First-principles data

ωB97M-V//ωB97X-D3(BJ) predicts that the gas-phase ion-pair formation e⁻ + InF3(PMe3) → InF2(PMe3)⁺ + F⁻ + e⁻ (remark: not checked against measurements) has a thermodynamic threshold (T = 0 K) of 8.09 eV.
ωB97M-V//ωB97X-D3(BJ) gives the gas-phase dissociative electron attachment e⁻ + Si(nBu)F2 → Si(nBu)F⁻ + F (remark: not checked against measurements) a thermodynamic threshold (T = 0 K) of 4.69 eV.
CCSD(T)//ωB97X-D3(BJ) gives H⁻ production by DEA to gas-phase MoH<sub>2</sub> with MoH as the neutral fragment (remark: not checked against measurements) a thermodynamic threshold (T = 0 K) of 1.66 eV.
r²SCAN-D4//ωB97X-D3(BJ) predicts that the gas-phase ion-pair formation e⁻ + InMeI2 → InI2⁻ + CH3⁺ + e⁻ (remark: not checked against measurements) has a thermodynamic threshold (T = 0 K) of 9.22 eV.
B2GP-PLYP-D3(BJ)//ωB97X-D3(BJ) gives the gas-phase ion-pair formation e⁻ + ZrCp(NH2)2 → Zr(NH2)2⁺ + Cp⁻ + e⁻ (remark: not checked against measurements) a thermodynamic threshold (T = 0 K) of 8.87 eV.
B2GP-PLYP-D3(BJ)//ωB97X-D3(BJ) predicts that the gas-phase ion-pair formation e⁻ + SiCl3(StBu) → SiCl2(StBu)⁺ + Cl⁻ + e⁻ (remark: not checked against measurements) has a thermodynamic threshold (T = 0 K) of 7.82 eV.
CCSD(T)//ωB97X-D3(BJ) gives the gas-phase dissociative ionization e⁻ + AlMe(OiPr) → AlMe + OiPr⁺ (rearranged) + 2 e⁻ (remark: not checked against measurements) a thermodynamic threshold (T = 0 K) of 9.12 eV.
PBE0-D3(BJ)//ωB97X-D3(BJ) predicts that the gas-phase dissociative ionization e⁻ + CuMe2 → CuMe⁺ + CH3 + 2 e⁻ (remark: not checked against measurements; the double hybrid and the other functionals disagree) has a thermodynamic threshold (T = 0 K) of 9.83 eV.
CCSD(T)//ωB97X-D3(BJ) predicts that the electron-impact fragmentation of MoOCl<sub>3</sub> gas into the cation MoOCl<sub>2</sub>⁺ and the atomic anion Cl⁻ (remark: not checked against measurements; some of this molecule's thresholds have a large triples correction) has a thermodynamic threshold (T = 0 K) of 8.96 eV.
CCSD(T)//ωB97X-D3(BJ) gives the gas-phase negative-ion formation process MoBr + e⁻ → Br + Mo⁻ (remark: not checked against measurements; includes a large, rough spin-orbit shift) a thermodynamic threshold (T = 0 K) of 2.46 eV.
r²SCAN-D4//ωB97X-D3(BJ) predicts that the gas-phase ion-pair formation e⁻ + GaH2Ph → GaHPh⁺ + H⁻ + e⁻ (remark: not checked against measurements) has a thermodynamic threshold (T = 0 K) of 9.02 eV.
ωB97M-V//ωB97X-D3(BJ) predicts that the reaction AsH<sub>2</sub>(NH<sub>2</sub>)(g) + e⁻ → AsH(NH<sub>2</sub>)⁺(g) + H(g) + 2e⁻ (remark: not checked against measurements) has a thermodynamic threshold (T = 0 K) of 10.22 eV.
r²SCAN-D4//ωB97X-D3(BJ) gives the gas-phase dissociative electron attachment e⁻ + BMe2(OtBu) → BMe(OtBu)⁻ + CH3 (remark: not checked against measurements) a thermodynamic threshold (T = 0 K) of 3.96 eV.
ωB97M-V//ωB97X-D3(BJ) gives the electron-induced heterolytic cleavage RuCl3Br → RuCl2Br⁺ + Cl⁻ in the gas phase (remark: not checked against measurements; a ground state's spin is unsure) a thermodynamic threshold (T = 0 K) of 8.38 eV.
B2GP-PLYP-D3(BJ)//ωB97X-D3(BJ) predicts that the gas-phase dissociative electron attachment e⁻ + Ni(dmap) → Ni + dmap⁻ (dmap: 1-dimethylamino-2-propoxo) (remark: not checked against measurements; the double hybrid and the other functionals disagree; spin-contaminated; an electronic state is unsure) has a thermodynamic threshold (T = 0 K) of 0.90 eV.
r²SCAN-D4//ωB97X-D3(BJ) predicts that the electron-impact fragmentation of CClBrI gas into the cation CClBr⁺ and the atomic anion I⁻ (remark: not checked against measurements) has a thermodynamic threshold (T = 0 K) of 7.56 eV.